Simulation summary

HSE06 predicts that neutral V_Y in hexagonal CuY3SiSe7 (space group P63) (supercell size: 24 atoms) (remark: doubtful: the moment doesn't fit the electron count, so bands are partly filled on this k-mesh) has a calculated largest energy gap near the Fermi level of 1.953 eV, a calculated HOMO-LUMO energy gap ΔEHL of 0.000 eV, a M_tot per cell of 1.167 μB and a maximum local spin moment of 0.376 μB.